Y2Ni4AlSi3 (P-4m2, tetragonal) (+1.6% isotropic strain within the (001) plane) was studied in PBEsol (remark: doubtful), where its near-Fermi-level density of states (DOS, window half-width ≈ 0.2 eV) equals 0.527 states/eV per atom.

Ti2PtSe6 (C2/m, monoclinic) (at 6 GPa) was studied in HSE06+D3(BJ), where its near-Fermi-level density of states (DOS, window half-width ≈ 0.2 eV) equals 0.065 states/eV per atom.

Within rMS-RPBEl, Yb2Eu2Bi2O (I4/mmm) (+4.5% biaxial strain in the (001) plane) (remark: doubtful: the average over energy may be far from the value at the Fermi level itself, and can even change the other way) is found to have a near-Fermi-level density of states (DOS, window half-width ≈ 0.2 eV) of 1.020 states/eV per atom.

Within HSE06, Ca2MgCu4Ga3 (P-4m2, tetragonal) is found to have a near-Fermi-level density of states (DOS, window half-width ≈ 0.2 eV) of 0.352 states/eV per atom.

CoAu4Mg3 (I4/mmm) was studied in PBEsol, where its near-Fermi-level density of states (DOS, window half-width ≈ 0.2 eV) equals 0.658 states/eV per atom, its spin polarization near the Fermi level equals -55.35 % and its largest on-site spin moment equals 1.591 μB.

ScAuGa (P-6m2, hexagonal) was studied in AM05, where its near-Fermi-level density of states (DOS, window half-width ≈ 0.2 eV) equals 0.642 states/eV per atom and its mean magnitude of the group velocity on the Fermi surface equals 4.561 10⁵ m/s.

HfNb2P (Cmcm, orthorhombic) was studied in WC, where its near-Fermi-level density of states (DOS, window half-width ≈ 0.2 eV) equals 0.456 states/eV per atom.

Within r2SCAN, Ru4Co2PtNi (Amm2, orthorhombic) is found to have a near-Fermi-level density of states (DOS, window half-width ≈ 0.2 eV) of 0.980 states/eV per atom, a spin polarization near the Fermi level of 13.04 %, an isotropic shear modulus μ (Hill approximation) of 121.4 GPa, an isotropic Young's modulus in the Voigt–Reuss–Hill (VRH) scheme of 315.5 GPa, a largest on-site spin moment of 1.868 μB and a ν_VRH of 0.299.

Within N12, ScZrP2 (R-3m, rhombohedral) is found to have a near-Fermi-level density of states (DOS, window half-width ≈ 0.2 eV) of 0.365 states/eV per atom and a mean magnitude of the group velocity on the Fermi surface of 6.430 10⁵ m/s.

Within BEEF-vdW, TaV2C2 (R-3m, rhombohedral) (-0.8% isotropic strain within the (11-20) plane) is found to have a near-Fermi-level density of states (DOS, window half-width ≈ 0.2 eV) of 0.523 states/eV per atom.

In2B2N3Sb (Imm2, orthorhombic) was studied in AM05, where its near-Fermi-level density of states (DOS, window half-width ≈ 0.2 eV) equals 0.185 states/eV per atom.

Within r2SCAN, Ta5WV4 (P4/mmm) is found to have a near-Fermi-level density of states (DOS, window half-width ≈ 0.2 eV) of 1.456 states/eV per atom, an isotropic shear modulus μ (Hill approximation) of 56.19 GPa, an isotropic Young's modulus in the Voigt–Reuss–Hill (VRH) scheme of 154.5 GPa, an elastic stiffness coefficient c11 of 299.9 GPa, an elastic stiffness coefficient c12 of 165.9 GPa and an elastic stiffness coefficient c13 of 154.7 GPa.

Within vdW-DF2, VWGe4 (C2/m, monoclinic) (-2.4% isotropic strain within the (100) plane) is found to have a near-Fermi-level density of states (DOS, window half-width ≈ 0.2 eV) of 0.479 states/eV per atom, an elastic strain energy of 15.50 meV per atom and a mean in-plane stress σ∥ (positive = tensile) of -6.374 GPa.

Within WC, ScOs2 (Fd-3m, cubic) is found to have a near-Fermi-level density of states (DOS, window half-width ≈ 0.2 eV) of 0.970 states/eV per atom.

palladium monotelluride (Fm-3m, cubic) was studied in PBEsol, where its near-Fermi-level density of states (DOS, window half-width ≈ 0.2 eV) equals 0.609 states/eV per atom and its mean magnitude of the group velocity on the Fermi surface equals 9.518 10⁵ m/s.

TiVO4 (I-4m2, tetragonal) was studied in SCAN, where its near-Fermi-level density of states (DOS, window half-width ≈ 0.2 eV) equals 0.530 states/eV per atom, its spin polarization near the Fermi level equals 99.97 % and its largest on-site spin moment equals 1.046 μB.